Calculated properties

Crystal	Case	Theory	Remark	Result
diamond (Fd-3m) with As on 1.56% of the C sites (2.8×10²¹ cm⁻³)	periodic array of neutral dopants, at the undoped r2SCAN lattice, no spin-orbit coupling	LAK on r2SCAN geometries	not checked against measurements	n/N_D 1
MgF2(110)	reaction Mg* + 2 F* + NH3(g) → Mg vacancy + MgF(NH2)(g) + HF(g) at a top Mg atom (originally bonded to 5 F), 1.58 nm² slab cell	HSE06-D3(BJ)//r2SCAN+rVV10	r2SCAN+rVV10 missed its lab check on which materials etch	energy of the overall reaction per atom removed 7.21 eV